DFT results

## MgRh4CoGa2 (space group #123), +1.2% shear strain between [001] and [110]
r2SCAN results
remark: doubtful: the cells may be in different spin or electronic states, so their differences needn't come from the stated change
E_strained − E_unstrained: -1.106 meV atom⁻¹

## Fe7Co5PtNi (space group #99)
PBEsol results
cell volume per atom: 11.3 A^3/atom

## MoCu2B4 (space group Immm)
PET-OMat-S (machine-learned potential) results
G_VRH: 73.84 GPa
Hill-averaged Young's modulus: 198.3 GPa
Voigt-Reuss-Hill Poisson ratio ν_VRH: 0.343
speed of sound (longitudinal, polycrystalline): 6.618 km s⁻¹
aggregate shear-wave velocity VS: 3.236 km s⁻¹
Debye temperature from elastic constants: 521.1 K

## RuCo3Al4 (space group #123)
SCAN results
remark: doubtful: it includes the strain energy of another functional's geometry
enthalpy of formation: -0.71 eV/atom

## NaScSSe (space group R3m)
SevenNet-0 (machine-learned potential) results
lowest zone-centre optic mode frequency (negative when imaginary): 112.6 1/cm

## Rb2LiI3Br6 (space group #12)
PBEsol+D3(BJ) results
remark: doubtful: it relaxed to a cell whose proportions differ from the given one's by over 8%
enthalpy of formation: -1.33 eV/atom

## Si2N2O (space group #36), +1.2% shear strain between [100] and [010]
HSE06 results
theoretical Eg: 6.61 eV

## C10H10Br6IN2P (space group C2/m)
rVV10 results
remark: without LO-TO splitting
maximum zone-center phonon frequency (no LO-TO splitting): 3127 1/cm

## WOBr4 (space group #79), -2.25% biaxial strain in the (001) plane
B3PW91 results
theoretical Eg: 2.07 eV

## TlPbBr3 (space group #140)
PBEsol results
enthalpy of formation: -0.93 eV/atom

## Zr5Te4 (space group #87), -1.6% biaxial strain in the (001) plane
vdW-DF-C09 results
DOS near EF (about ±0.2 eV): 0.593 states/eV per atom

## GeSiC3 (space group #44), at 7.5 GPa
r2SCAN results
cell volume per atom: 9.6 A^3/atom

## Pb4Ge7C5 (space group #6), on the lattice of Sn4Ge7C5
r2SCAN results
DOS near EF (about ±0.4 eV): 0.247 states/eV per atom

## Ni2PbGa2 (space group #194)
vdW-DF3-opt1 results
cell volume per atom: 16.5 A^3/atom

## In2AlBN4 (space group #6)
MACE-MPA-0 (machine-learned potential) results
cell volume per atom: 11.5 A^3/atom

## TiGeO4 (space group #82), -0.75% biaxial strain in the (001) plane
HSE06 results
theoretical minimum direct band gap: 6.399 eV